First-principles data

At the r²SCAN+rVV10 level, Tb2Ca2Se5 (P-3m1) shows a density of 5.37 g/cm³ and an energy above the convex hull of competing phases of 51 meV per atom. According to GGA-PBEsol, Y7RbTe20 (Cmcm) has a density of 5.95 g/cm³, an energy above the convex hull of competing phases of 4 meV per atom and a density of states at the Fermi level of 0.14 per eV per atom. According to r²SCAN, VCr2FeMgLiO8 (P-1) has a density of 4.33 g/cm³ and an atomisation energy per atom of 5.41 eV/atom. At the r²SCAN+rVV10 level, Ga7Se10 (C2) shows a density of 4.77 g/cm³, an energy above the convex hull of competing phases of 34 meV per atom and an atomisation energy per atom of 3.50 eV/atom. According to r²SCAN, Al6Ga5Mg2Li11O24 (C2/m) has a density of 4.18 g/cm³, an energy above the convex hull of competing phases of 28 meV per atom and an atomisation energy per atom of 5.23 eV/atom. At the r²SCAN+U+rVV10 level, gallium ferrite (FeGaO3) (R-3) shows a density of 5.83 g/cm³ and an energy above the convex hull of competing phases of 32 meV per atom. As measured, FeGaO3 (orthorhombic, Pna21) has a density of 5.53 g/cm³ (single crystal, X-ray density, Ga(2-x)Fe(x)O3 with x near 1, X-ray diffraction). According to r²SCAN, RuReB3 (P6_3mc) has a density of 11.17 g/cm³, an energy above the convex hull of competing phases of 36 meV per atom, an atomisation energy per atom of 6.86 eV/atom and a density of states at the Fermi level of 0.23 per eV per atom. According to r²SCAN+U, VSbO5 (Pnma) has a density of 4.30 g/cm³ and an energy above the convex hull of competing phases of -33 meV per atom. According to r²SCAN, Th3AsN3 (P42/mnm) has a density of 9.28 g/cm³, an energy above the convex hull of competing phases of -11 meV per atom and an atomisation energy per atom of 6.82 eV/atom. According to r²SCAN, Ca2Pd5O12 (P-1) has a density of 5.36 g/cm³, an energy above the convex hull of competing phases of 29 meV per atom and an atomisation energy per atom of 4.19 eV/atom. According to r²SCAN, CaGe4O9 (P321) has a density of 4.60 g/cm³, an energy above the convex hull of competing phases of 54 meV per atom and an atomisation energy per atom of 5.11 eV/atom. Measurements on CaGe4O9 (hexagonal) find a density of 4.61 g/cm³. According to r²SCAN, WTi4C4N (Cmcm) has a density of 7.28 g/cm³, an energy above the convex hull of competing phases of 5 meV per atom, an atomisation energy per atom of 7.24 eV/atom and a density of states at the Fermi level of 0.21 per eV per atom.